Simulation summary

Task: estimate the PBEsol ΔSCF on HSE06 geometries result for a Si atom (bonded to 1 H at 1.46 Å and 3 O at 1.60 to 1.64 Å; bonded to the added H; 1.8 Å into the amorphous SiO2 from the interface) at interstitial H (charge -1; 3.1 Å into the amorphous SiO2 from the interface) in a stack of monoclinic HfO$_2$(001)/amorphous SiO$_2$ stack (remark: atoms' shifts narrowly missed their lab check; one small model of the interface; the frozen core made Si's shifts 12% too large in test molecules).
Answer: Si 2p core-level shift relative to the same atom in the defect-free structure -0.38 eV, initial-state contribution to the Si 2p core-level shift relative to the same atom without the defect -0.44 eV and Si 2p chemical shift due to final-state effects, relative to the same atom in the defect-free system 0.06 eV

Q: What does PBEsol ΔSCF on HSE06 geometries give for a Si atom (bonded to 1 O at 1.63 Å, 1 F at 1.77 Å and 2 Si at 2.32 Å; bonded to the added F; 1.1 Å into the Si from the interface) at a regular Si-Si bond with added F (charge +1; 0.2 Å into the amorphous SiO2 from the interface) in a stack of SiO$_2$/Si(001) (remark: atoms' shifts narrowly missed their lab check; one small model of the interface; the frozen core made Si's shifts 12% too large in test molecules)?
A: The Si 2p core-level shift relative to the same atom in the defect-free structure is 1.66 eV, the initial-state contribution to the Si 2p core-level shift relative to the same atom without the defect is 1.63 eV and the Si 2p chemical shift due to final-state effects, relative to the same atom in the defect-free system is 0.03 eV.

Task: estimate the PBEsol ΔSCF on HSE06 geometries result for a Si atom (bonded to 3 C at 1.90 to 1.96 Å and 1 Si at 2.52 Å; 2.2 Å from the defect's centre; 0.6 Å into the 4H-SiC from the interface) at an O vacancy with added H (charge -1; 0.8 Å into the amorphous SiO2 from the interface) in a stack of SiO2 on 4H-SiC(11-20) (remark: atoms' shifts narrowly missed their lab check; one small model of the interface; its carriers may lie in a trap of the stack's own; the passivant doesn't stay bonded at the defect; the frozen core made Si's shifts 12% too large in test molecules).
Answer: Si 2p core-level shift relative to the same atom in the defect-free structure -1.04 eV, initial-state contribution to the Si 2p core-level shift relative to the same atom without the defect -0.62 eV and Si 2p chemical shift due to final-state effects, relative to the same atom in the defect-free system -0.42 eV

Q: What does HSE06 ΔSCF give for a Si atom (bonded to 3 O at 1.63 to 1.70 Å and 1 Al at 2.53 Å; bonded to the added Al; at the interface) at an O vacancy with 2 Al in place of Hf and Zr beside it (charge -2; 1.0 Å into the orthorhombic Hf0.5Zr0.5O2 from the interface) in a stack of (100)-oriented orthorhombic Hf$_{0.5}$Zr$_{0.5}$O$_2$ on amorphous SiO$_2$ (remark: atoms' shifts narrowly missed their lab check; one small model of the interface; the alloy is an ordered stand-in; the frozen core made Si's shifts 12% too large in test molecules)?
A: The ΔBE(Si 2p) vs. the interior mean of defect-free amorphous SiO$_2$ is -2.09 eV.

Task: estimate the r²SCAN ΔSCF on HSE06 geometries result for a Si atom (bonded to 1 F at 1.59 Å, 2 O at 1.60 to 1.62 Å and 1 Si at 2.32 Å; bonded to the added F; 1.3 Å into the amorphous SiO2 from the interface) at a Si dangling bond (backed by two O and one Si) with added F (charge 0; 1.7 Å into the amorphous SiO2 from the interface) in a stack of SiO$_2$/Si$_{0.75}$Ge$_{0.25}$(110) stack with the Si$_{0.75}$Ge$_{0.25}$ coherently strained to silicon (remark: atoms' shifts narrowly missed their lab check; one small model of the interface; the frozen core made Si's shifts 12% too large in test molecules).
Answer: Si 2p core-level shift relative to the same atom in the defect-free structure 0.84 eV

Task: estimate the HSE06 ΔSCF result for a Si atom (bonded to 1 F at 1.58 Å, 2 O at 1.64 to 1.66 Å and 1 N at 1.76 Å; bonded to the added F; 2.5 Å into the amorphous Si4O5N2 from the interface) at an O vacancy with added 2 F (charge 0; 1.5 Å into the amorphous Si4O5N2 from the interface) in a stack of Si4O5N2 on Si(001) (remark: atoms' shifts narrowly missed their lab check; one small model of the interface; the frozen core made Si's shifts 12% too large in test molecules; includes this model's interface dipole).
Answer: Si 2p binding energy shift with respect to the average in the interior of defect-free silicon 4.35 eV